Computed values

| formula | space group | functional | atomic volume [Å3/atom] |
|---|---|---|---|
| Cs2VF2I4 | I4/mmm | r2SCAN | 41 |
| C18H12Br4 | P-1 | rVV10 | 12 |